Calculated properties

formula & symmetry & case & method & remark & result \\
\hline
monoclinic hafnium(IV) oxide & - & Ir$_{i}$, overall spin moment 1 μB when the defect charge is +4, 0 μB when it is +3 & HSE06 & an unsure charge correction; the host also self-traps holes; such barriers missed their lab check, and real ones can be far lower & hole capture barrier E$_{b}$ (classical, CCD, initial charge state q = +3) 0.00 eV; Marcus barrier for hole capture in charge state +3 0.00 eV \\
wurtzite gallium mononitride & #186 & V$_{N}$, overall spin moment 0 μB when the defect charge is +1, 1 μB when it is 0 & HSE06 & such barriers missed their lab check, and real ones can be far lower & classical barrier for electron capture at charge state +1 (configuration-coordinate diagram) 0.14 eV; hole capture barrier E$_{b}$ (classical, CCD, initial charge state q = 0) 1.97 eV \\
beta-Si3N4 & P63/m & Ag on Si's site, net spin 3 μB at charge 0 and 2 μB at charge -1 & HISS & from an extrapolated curve; such barriers missed their lab check, and real ones can be far lower & hole capture barrier E$_{b}$ (classical, CCD, initial charge state q = -1) 0.14 eV \\